DFT results

[PBEsol on r2SCAN geometries] hafnium nitride in Fm-3m, silicon atom occupying a hafnium lattice site, Δμi ≤ 0 and vacancy E_f ≥ 0 as the only bounds on the rich limits, no limits from other compounds (remark: not checked against measurements): solution energy of Si under Hf-rich conditions, relative to bulk Si = 4.17 eV, solution energy of Si under N-rich conditions, relative to bulk Si = 2.27 eV
[optB88-vdW//r2SCAN+rVV10] clean (111) facet of Cu, reaction Ru(EtCp)2 → C14H17Ru* + H* (by C-H scission; Ru(EtCp)2 = bis(ethylcyclopentadienyl)ruthenium) at a full inhibitor layer of hexanethiol (bound by HexSH → C6H13S* + ½ H2; 6.1 per nm²), less one molecule per cell,, 1.48 nm² of surface per supercell (remark: not checked against measurements; the inhibitors move aside, over an unknown barrier): adsorbed-product state energy with respect to the isolated reactants = 2.04 eV
[r2SCAN on HSE06 geometries] diamond cubic Si in Fd-3m, interstitial Ta, charge +2, spin 3/2, about Td symmetry, nucleus: Si with 4 Si at 2.35 to 2.36 Å, 6.1 Å from the atom with the most spin, mean of 24 alike (remark: sensitive to the k-mesh; the isotropic part lacks core polarization): ²⁹Si Fermi contact term = -2.03 MHz, anisotropic ²⁹Si hyperfine constant b (A∥ = a + 2b) = -0.36 MHz
[HISS + one-dimensional multiphonon theory with HSE06 coupling] bixbyite indium oxide in Ia-3, vanadium atom occupying an indium lattice site, 6-fold O-coordinated In site, mean distance 2.19 Å, total magnetic moment 1 μB for q = +1 and 2 μB for q = 0 (remark: the carrier changes its orbital on the way; the host also self-traps holes; from an extrapolated curve; other routes probably dominate; such values missed their lab check badly, and real capture can be far faster): σp (direct multiphonon, 300 K, q = 0) = 5e-20 cm²
[r2SCAN on HSE06 geometries] monoclinic HfO2 in P21/c, interstitial O, charge +1, spin 1/2, about C1 symmetry, nucleus: O with 1 O at 1.38 Å and 3 Hf at 2.17 to 2.77 Å, part of the defect and with the most spin (remark: in a test radical the isotropic part was over 25% off the all-electron value): ¹⁷O A_iso = -66.6 MHz, anisotropic ¹⁷O hyperfine coupling constant b (A∥ = a + 2b) = -93.0 MHz
[CCSD(T)//PBE0-D3(BJ)] gas-phase reaction MoCl4 + SiH4 → MoHCl3 + SiH3Cl (remark: not checked against measurements; oxidative addition wasn't searched): enthalpy of activation at 298 K (one step, relative to separated reactants) = 95.4 kJ/mol
[r2SCAN+rVV10] mixed-dimer (2×4) reconstruction of clean GaP(001), reaction Zn(CH3)2(g) → ZnCH3* + CH3* (dissociative adsorption; ZnCH3 goes to the P atom and CH3 to the Ga atom) at the two atoms of one dimer (bare Ga and bare P), slab model with a 2.36 nm² lateral cell (remark: this method missed its lab check on barriers; no saddle was found; the barrier from the intact adsorbed state is unknown): barrier height with respect to the start of the path = 0.00 eV
[r2SCAN+rVV10] a-TiO2 with a surface OH coverage of 4.1 per nm², reaction [C4H12NSi]* + Ru(tmm)(CO)3 → [C4H12NSi]Ru(tmm)(CO)2* + CO (Ru(tmm)(CO)3 = tricarbonyl(trimethylenemethane)ruthenium) at a full inhibitor layer of bis(dimethylamino)dimethylsilane (bound by SiMe2(NMe2)2 + H* → SiC4H12N* + C2H7N; 2.0 per nm²), 1.46 nm² of surface per supercell (remark: not checked against measurements; one patch of a glass that a learned potential made): adsorbed-product state energy with respect to the isolated reactants = 0.51 eV, energy of the separated products relative to the separated reactants = 0.70 eV
[harmonic transition-state theory on optB88-vdW//rev-vdW-DF2] Al(CH3)3* → Al(CH3)2* + CH3* step on the Al-terminated (110) facet of γ-TiAl (remark: the same calculation in rev-vdW-DF2 missed its lab check on barriers): log10 of the forward rate constant in s⁻¹ at 200 °C = 11.8, log10 of the forward rate constant in s⁻¹ at 300 °C = 11.8, log10 of the forward rate constant in s⁻¹ at 400 °C = 11.9, lg(k_rev/s⁻¹) at 300 °C, site-normalised, unit coverages = 10.7, log10 of the reaction probability per incident gas molecule at 300 °C = 0.0
[ωB97X-D3(BJ)] gaseous W(CO)4(SMe2)⁻, doublet, anion of: tetracarbonyl(dimethyl sulfide)tungsten: highest Hirshfeld spin population among the CO ligands = 0.28, Hirshfeld spin population on the dimethyl sulfide ligand = 0.07
[r2SCAN ΔSCF on r2SCAN+rVV10 geometries] uncovered (110) face of tungsten, surface W atom (bonded to 10 W, and to C of the adsorbate; 0.1 Å above the adsorbate-free surface's top heavy atom; one of 3 alike) beside reacted CoCp(CO)2 (split into C6H5CoO (on W) and CO (on W)), surface coverage 0.88 nm⁻² (remark: its lab check passed, but had no case like this; other products may be lower): W 4f7/2 BE (vs. EF, one-point calibration to experiment) = 31.00 eV, XPS chemical shift of W 4f7/2 from the substrate component = -0.39 eV, W 4f7/2 core-level shift excluding final-state screening, relative to the same line of the substrate = -0.37 eV, core-hole screening contribution to the W 4f7/2 BE shift relative to the substrate signal = -0.02 eV
[PBEsol + Landauer transport] H at the Σ7 (321)[-111] symmetric tilt grain boundary in bcc Mo, interstitial, 5.38 solute atoms per nm² (remark: the same calculation in r2SCAN missed its lab check on pure metals' clean boundaries; may not be converged): impurity-induced excess boundary resistance (resistance × area) = 0.043 fΩ m², AR = 0.782 fΩ m², mean electron reflection probability = 49.1 %, G/A (Landauer) = 0.6275 ×10¹⁵ S/m²
[r2SCAN on r2SCAN+rVV10 geometries] uncovered (0001) face of ruthenium, reacted GeH4 (split into GeH (on Ru) and 3 × H (on Ru)), surface coverage 0.99 nm⁻² (remark: other products may be lower): work function with the adsorbate present = 4.84 eV
[r2SCAN ΔSCF] α-quartz SiO2 in P3221, C on Si's site next to Mg on Si's site, charge -2, atom: C with 4 O at 1.28 to 1.46 Å, part of the defect (remark: such values missed their lab check): C 1s binding energy minus that of carbon substituting for silicon in charge state 0 = -2.88 eV, initial-state C 1s binding-energy shift with respect to the C_Si defect with charge 0 = -2.88 eV, final-state screening term in ΔEB(C 1s) relative to C_Si(q = 0) = 0.00 eV
[ωB97M(2)//PBE0-D3(BJ)] gas-phase reaction Sc(dmap)3 → Sc(dmap)2 + dmap, dmap: 1-dimethylamino-2-propoxo (remark: not checked against measurements; the functionals disagree widely): bond-breaking enthalpy at 298 K = 526.0 kJ/mol
[GGA-PBEsol] a (001) superlattice of rock-salt MgO and BeO, 1 and 1 cation planes in turn, stress-free, space group P21, pseudocubic axes a ≤ b, single domain at 0 K and fixed strain (remark: not checked against measurements; the rock-salt cell is probably only metastable; r2SCAN+rVV10 misses the rise in permittivity seen in real (Be,Mg)O films): lowest principal static dielectric constant = 7.11, principal static dielectric constant ε2 (ε1 ≤ ε2 ≤ ε3) = 8.23, static dielectric constant κ along the highest-permittivity principal axis = 8.51